F6HgSrZn (#163)
functional: r2SCAN shifted to the HSE06 gap
direct absorption edge (α = 1 μm⁻¹): 5.50 eV
computed excess of the optical onset over the energy gap: 0.57 eV
direct absorption edge (α = 10 μm⁻¹): 6.84 eV
linear absorption coefficient (direct transitions, 589 nm): 0.00 per μm
η_max of an ideal 0.5 μm thick solar cell (direct transitions only): 0.0 %